{"compound": "OH/H-terminated Si(100)-(2×1) (one of each per dimer, all OH on the same side of the dimer row)", "system": "surface O atom (bonded to Si, and to Al of the adsorbate; 0.1 Å below the adsorbate-free surface's top heavy atom) beside reacted Al(NMe2)3 (turned into C6H19AlN3 (with H from the slab, on O)), adsorption density 0.85 nm⁻²", "method": "r2SCAN+rVV10", "remark": "the surface is metastable, as it has a lower form; other products may be lower", "O-Si bond distance [angstrom]": 1.61, "interatomic distance of the O-Al bond (substrate to adsorbate) [angstrom]": 1.72}
{"compound": "interstitial oxygen near the interface between Al2O3 and Ge(001)", "system": "0.6 Å into the Ge from interface 2, the lower (001) face of Ge against Al2O3, bonded to 2 Ge at charge 0, bonded to 1 Al + 2 Ge at charge -2", "method": "HISS", "remark": "one site in one model; shallow levels aren't counted", "stable charge q for E_V ≤ E_F ≤ E_C of Ge [e]": 0.00}
{"compound": "N(CH3)2-precovered (3.9 nm⁻²), Si-terminated TaSi2(10-12) with adsorbed SiCl4", "system": "supercell area of 1.53 nm²", "method": "RPBE//rev-vdW-DF2", "remark": "the same calculation in rev-vdW-DF2 missed its lab check on clean surfaces", "adsorption energy (negative values indicate binding) [eV]": 0.33, "weakening of adsorption relative to the clean surface (positive if weaker) [eV]": 0.11}
{"compound": "a-Ga-Zn-O (cation ratio Ga:Zn = 1:1)", "system": "Zn atom (bonded to 3 O and 1 H; to 4 O without the defect; 1.73 Å from the defect) at an O vacancy holding one H (charge +1; as H on metal; the missing O was bonded to 2 Ga and 1 Zn; nearest metals Ga at 1.6 Å, Ga at 2.0 Å, Zn at 2.5 Å, Zn at 3.1 Å and Zn at 3.3 Å)", "method": "LAK on r2SCAN geometries", "remark": "such values missed their lab check; a learned potential made the glass", "⁶⁷Zn NMR quadrupolar coupling parameter C_Q [MHz]": -20.5}
{"compound": "monoclinic HfO2(-111) hydroxylated to 2.3 bridged and 2.3 terminal OH groups/nm²", "system": "surface Hf atom (bonded to 6 O, and to Se of the adsorbate; 1.8 Å below the adsorbate-free surface's top heavy atom) beside intact adsorbed H2Se, adsorption density 0.76 nm⁻²", "method": "PBEsol ΔSCF on r2SCAN+rVV10 geometries", "remark": "its lab check passed, but had no case like this; at best metastable, as a reacted form is lower; less sure for a transition metal in a compound", "E_B(Hf 4f7/2) − E_B(substrate Hf 4f7/2) [eV]": 0.12}
{"compound": "conversion of adsorbed NH and O into adsorbed OH and N on Si-terminated HfSi(210) (axes b < c < a)", "method": "rev-vdW-DF2", "TS N···H distance (bond cleavage) [angstrom]": 1.48, "r(H···O) of the newly forming bond in the transition structure [angstrom]": 1.15, "magnitude of the imaginary vibrational wavenumber at the saddle point, slab kept rigid [1/cm]": 1056, "net Bader charge of the adsorbate at the transition state [e]": -2.66, "ZPE(TS) − ZPE(reactant state) [eV]": -0.12}
{"compound": "zinc blende SiGe", "system": "Ir(Si) defect, atomically ordered alloy, net magnetization 1 μB/cell (q = 0), 0 μB/cell (q = -1)", "method": "HISS", "remark": "the same atoms are lower as another defect; the spin is unsure; such values missed their lab check", "Franck–Condon shift d_FC in charge state 0, from the geometry of charge state -1 [eV]": 0.21, "electron–phonon coupling strength (Huang–Rhys factor) in charge state 0, from the geometry of charge state -1": 16, "effective vibrational energy ħΩ of the charge 0 state along the 0/-1 configuration coordinate [meV]": 13, "Franck–Condon shift d_FC in charge state -1, from the geometry of charge state 0 [eV]": 0.19, "electron–phonon coupling strength (Huang–Rhys factor) in charge state -1, from the geometry of charge state 0": 15, "effective vibrational energy ħΩ of the charge -1 state along the 0/-1 configuration coordinate [meV]": 13}
{"compound": "product complex of the gas-phase reaction MoH2Cp2 + SiH(NH2)3 → MoH3Cp + Si(NH2)3(cyclo[CHCHCHCHCH])", "system": "singlet; second reactant: a molecular model of a hydride on nitride; surface modeled: silicon nitride", "method": "ωB97X-D3(BJ)", "r(Si–C) for the bond made in the reaction [angstrom]": 1.88, "Si–C Mayer BO (bond made in the reaction)": 0.99}
{"compound": "thermal ALD of NiSi on Ni/Si-terminated NiSi(010) (axes b < a < c) from Ni(dmap)2, then Si2Cl6, then H2", "system": "doses: 10 Pa for 2 s then 100 Pa for 10 s then 100 Pa for 10 s, with 5 s purges, dmap: 1-dimethylamino-2-propoxide", "method": "a mean-field microkinetic model on r2SCAN+rVV10//rev-vdW-DF2 (worse than guessing on published processes)", "remark": "this model missed its lab check; growth from the precursor alone may be false; the precursor already loosens a ligand as it lands; the model has no sink for the precursor's carbon, so any that stays limits growth; saturation is unsure, as dense layers rebuild the surface; unlimited, CVD-like growth from an endless supply of gas, off the film's composition, with solid SiO2 favoured", "net Ni loading per cycle at T = 400 °C [atoms/nm²]": 55, "net Si loading per cycle at T = 400 °C [atoms/nm²]": 0.17}
{"compound": "gaseous GaOCl", "system": "name: chlorooxogallium", "method": "G0W0@ωB97X-D3(BJ)//ωB97X-D3(BJ)", "remark": "not checked against measurements", "IE of occupied level 8, numbered from the top with degenerate levels merged [eV]": 29.5}
{"compound": "wurtzite ZnO", "space_group": "P63mc", "system": "Cr on Zn's site, charge +2, 2 unpaired electrons, no free-carrier scattering, 1e20 defects/cm³", "method": "HSE06 (partly with r2SCAN force constants) + T-matrix and Boltzmann transport", "remark": "the same calculation in r2SCAN missed its lab check on dopants that give free carriers; the defect's scattering is probably a little low; leaves out scattering by the defect's spin or reorientation; the longest shear waves are probably too slow", "mean defect-induced phonon scattering rate at 0.5 THz [ns⁻¹]": 0.018, "mean defect-induced phonon scattering rate at 1 THz [ns⁻¹]": 0.23}
{"compound": "gas-phase reaction Zn(C2H5)2 + H2O2 → Zn(C2H5)(OOH) + C2H6", "method": "transition-state theory with Eckart tunneling on PBE0-D3(BJ)//ωB97X-D3(BJ)", "remark": "the same calculation in ωB97M-V missed its lab check on rates", "base-10 logarithm of the limiting high-pressure rate constant k_∞ in cm³ molecule⁻¹ s⁻¹ at 100 °C": -21.2, "base-10 logarithm of the limiting high-pressure rate constant k_∞ in cm³ molecule⁻¹ s⁻¹ at 200 °C": -19.8, "base-10 logarithm of the limiting high-pressure rate constant k_∞ in cm³ molecule⁻¹ s⁻¹ at 300 °C": -18.9, "base-10 logarithm of the limiting high-pressure rate constant k_∞ in cm³ molecule⁻¹ s⁻¹ at 400 °C": -18.2}
{"compound": "reaction AlBr* → Al* + Br* on Al-terminated D023-ZrAl3(110)", "method": "optB88-vdW//rev-vdW-DF2", "remark": "the same calculation in rev-vdW-DF2 missed its lab check", "transition-state energy relative to the adsorbed reactant [eV]": 0.23, "apparent activation energy relative to the gas-phase reactant [eV]": -1.60}
{"compound": "Mg_Si substitutional defect at the (112) symmetric [1-10]-tilt grain boundary in C11b WSi2", "system": "most energetically favourable site, 1 impurity atom per 0.82 nm²", "method": "r2SCAN", "minimum Mg-Si distance from the solute [angstrom]": 2.49, "minimum Mg-W distance from the solute [angstrom]": 2.71, "net Bader charge of the Mg solute [e]": 1.59, "V_Voronoi of the Mg solute [Å^3]": 16.9}
{"compound": "a free-standing (001) film of 6 cation layers cut from monoclinic (P21/c) Hf0.5Zr0.5O2", "system": "Hf and Zr in alternate planes, 2×1 cell, bare, doped with 1 Ba for Hf and 1 O vacancy per 53 Å² cell, dopants in the outermost cation layer at the face with the lower vacuum level before doping", "method": "r2SCAN+rVV10", "remark": "not checked against measurements; includes a lasting rearrangement of the host; the k-mesh can miss a band edge", "IP (face with the higher vacuum level prior to doping) [eV]": 7.94, "vacuum level minus VBM at the face whose vacuum level was lower before doping [eV]": 5.69, "E_A at the face with the higher vacuum level prior to doping [eV]": 4.24, "χ at the face whose vacuum level was lower before doping [eV]": 1.99, "calculated energy band gap (counting any surface states) [eV]": 3.70}
{"compound": "a-In-Zn-O (cation ratio In:Zn = 2:1)", "system": "In atom (bonded to 6 O; to 5 O without the defect; 3.68 Å from the defect) at interstitial H (charge -1; as H on metal; nearest metals In at 1.9 Å, In at 1.9 Å, In at 2.5 Å, In at 3.1 Å and In at 3.4 Å)", "method": "HSE06 on r2SCAN geometries", "remark": "such values missed their lab check, which had only other elements; a learned potential made the glass; the structure isn't a minimum in HSE06; usually not the lowest form at this charge; includes a lasting rearrangement of the glass; the sign means little, as η is near 1", "¹¹⁵In C_Q [MHz]": -135}
{"compound": "amorphous In-Ga-Zn-O (In:Ga:Zn = 2:1:2)", "system": "O atom (bonded to 3 In and 1 Zn at 2.02 to 2.24 Å), melt-quench model no. 6, without defects", "method": "LAK on r2SCAN geometries", "remark": "such values missed their lab check; a learned potential made the glass", "¹⁷O QCC (C_Q) [MHz]": 2.31}
{"compound": "InAl3P4", "space_group": "P-43m", "system": "Na(Al) defect, atomically ordered alloy, growth limit most favourable to defect formation, sodium and aluminum chemical potentials of -0.77 and -1.24 eV, respectively, measured from the elements", "method": "r2SCAN with HSE06 band edges", "remark": "not checked against measurements", "defect formation energy of the +1 charge state for E_F at the valence band edge [eV]": 2.77, "defect formation energy of the 0 charge state for E_F at the valence band edge [eV]": 3.03, "defect formation energy of the -2 charge state for E_F at the valence band edge [eV]": 4.91, "formation energy ΔE_f with the Fermi level at the center of the bandgap [eV]": 2.51}
{"compound": "monoclinic ZrO2", "system": "Sc(Zr)-C(O) associate, charge 0, spin 1/2, on the O site with 3 Zr at a mean 2.09 Å, about C1 symmetry, nucleus: Zr with 6 O at 2.11 to 2.29 Å and 1 C at 2.22 Å, 2.22 Å from the atom with the most spin", "method": "HSE06", "remark": "this charge is never the stable one; the isotropic part is numerically unsure by about 3 MHz; the isotropic part lacks core polarization", "⁹¹Zr principal hyperfine coupling constant of smallest magnitude [MHz]": -15.5, "⁹¹Zr hyperfine interaction tensor eigenvalue of second-largest magnitude [MHz]": -18.7, "zirconium-91 principal hyperfine coupling (largest in magnitude) [MHz]": -27.6}
{"compound": "hydroxylated α-cristobalite SiO2(101) (single silanols, 4.9 OH/nm²)", "system": "band of the antisymmetric C-H stretch of CH2 bonded to two C (mixed with the antisymmetric C-H stretch of CH3 bonded to C; antisymmetric C-H stretch of CH2 bonded to C and Si; one mode per cell) at the reacting site after the step O-H* + Si(nPr)(OMe)3 → O-Si(nPr)(OMe)2* + MeOH, 1.6 nm² surface cell", "method": "rev-vdW-DF2", "remark": "such values missed their lab check in r2SCAN+rVV10; the product may have lower forms", "harm. freq. [1/cm]": 2971}
{"compound": "amorphous Al2O3 with 7.2 OH per nm²", "system": "N atom (bonded to 2 C and Hf; accepting an H bond from O; one of 4 alike) of intact adsorbed Hf(NEt2)4, coverage 0.45 per nm²", "method": "PBEsol ΔSCF on r2SCAN+rVV10 geometries", "remark": "its lab check passed, but had no case like this; one small patch, and a learned potential made the glass; the surface is metastable, as it has a lower form; at best metastable, as a reacted form is lower", "N 1s core ionization energy (relative to the vacuum level of the surface with no adsorbate, calibrated using one experimental peak) [eV]": 401.92}
{"compound": "wurtzite polymorph of GaN with P substituting for 2.08 of every 100 anions", "system": "zero stress, Ga48PN47 supercell, lowest-energy unconstrained polarization switching path found for 48 formula units", "method": "LDA", "remark": "not checked against measurements", "ΔE_sw (switching barrier) [meV per formula unit]": 117.7}
{"compound": "normal spinel MgAl2O4", "system": "Sb(Al) defect", "method": "r2SCAN with HSE06 band edges", "remark": "an unsure finite-size correction; the host's gap may be too narrow", "(2+/0) defect level above the top of the valence band [eV]": 4.09, "(2+/0) defect level below the bottom of the conduction band [eV]": 3.09}
{"compound": "wurtzite AlN", "system": "Zn(Al)-Hf(Al) associate, charge +1, spin 1/2, about Cs symmetry, nucleus: Hf with 5 N at 2.02 to 2.94 Å, part of the defect, 4.98 Å from the atom with the most spin", "method": "r2SCAN on HSE06 geometries", "Voronoi atomic spin population ρ [electrons]": 0.003}